Computed values

When gaseous Zr(NH2)(NMe2) (name: amido(dimethylamido)zirconium) is calculated with binary-encounter-Bethe (BEB) theory on G0W0 levels//ωB97X-D3(BJ) (remark: not checked against measurements; a ground state's spin is unsure; spin-contaminated), the 50 eV total electron ionisation (EI) cross-section is 18.1 Å², the 70 eV total electron ionisation (EI) cross-section is 18.5 Å², the 100 eV total electron ionisation (EI) cross-section is 17.6 Å², the 200 eV total electron ionisation (EI) cross-section is 13.6 Å², the 500 eV total electron ionisation (EI) cross-section is 7.86 Å² and the 1000 eV total electron ionisation (EI) cross-section is 4.73 Å².

When the bond scission of adsorbed CHNH that gives CNH* and H* on platinum (111) is calculated with harmonic transition-state theory on r2SCAN+rVV10//rev-vdW-DF2 (remark: the same calculation in rev-vdW-DF2 missed its lab check on barriers), the log10 of the forward rate coefficient in s⁻¹ at 200 °C is 5.2, the log10 of the forward rate coefficient in s⁻¹ at 300 °C is 6.6, the log10 of the forward rate coefficient in s⁻¹ at 400 °C is 7.6 and the log10 of the reverse rate coefficient in s⁻¹ per surface site at 300 °C, for unit coverages of the reacting species is 3.8.